Simulation summary

compound, theory, remark, result
melt-quenched amorphous zinc silicon tungsten oxide (Zn0.52Si0.28W0.2O1.68), r²SCAN+rVV10, a learned potential made the glass, mass density 4.914 g cm⁻³; Young modulus 61.3 GPa; mean coordination of the cations 4.36; mean nearest-neighbour bond distance 1.856 Å; per-atom formation energy -2.21 eV per atom
"melt-quenched amorphous Se-Sb-Ge-Te (28 at.% Sb, 10 at.% Ge and 5 at.% Te, balance Se)", r²SCAN+rVV10, a learned potential made the glass, mass density 4.944 g cm⁻³; Young modulus 16.5 GPa; average coordination number 2.58; mean nearest-neighbour bond distance 2.576 Å; per-atom formation energy -0.183 eV per atom
melt-quenched amorphous (Al0.51Sc0.35Lu0.14)2O3, r²SCAN+rVV10, a learned potential made the glass, mass density 4.357 g cm⁻³; Young modulus 133 GPa; mean coordination of the cations 5.17; mean nearest-neighbour bond distance 1.996 Å; per-atom formation energy -3.49 eV per atom
melt-quenched amorphous Si24.7La6.8B6.4Y2O36.1N24.1, r²SCAN+rVV10, a learned potential made the glass, mass density 3.539 g cm⁻³; Young modulus 99.5 GPa; mean coordination of the cations 4.47; mean nearest-neighbour bond distance 1.940 Å; per-atom formation energy -2.30 eV per atom